[TASK] AlSc2N3 [I4/mmm]: CBM effective mass = 0.28 m0
[GGA-PBEsol] AlGa2ScN4 [P-4m2]: CBM effective mass = 0.29 m0
[LDA] AlIn2P2As [I-4m2]: CBM effective mass = 0.08 m0
[GGA-PBEsol] PbSr3F8 [Pm-3m]: CBM effective mass = 1.05 m0
[r²SCAN] BeBa2N2 [I4/mmm] (remark: doubtful): CBM effective mass = 0.47 m0
[WC] ordered Ga0.5Al0.5P [P-4m2]: CBM effective mass = 0.43 m0
[GGA-PBEsol] zinc-blende GaP [F-43m], +1.6% biaxial strain in the (001) plane, other dimensions held: CBM effective mass = 0.33 m0; vs measured: unstrained GaP (zincblende, F-43m): electron mass 0.35 m_e
[r²SCAN] barium carbonate [R3m], [0001] axis strained uniaxially by +1.5%: CBM effective mass = 0.96 m0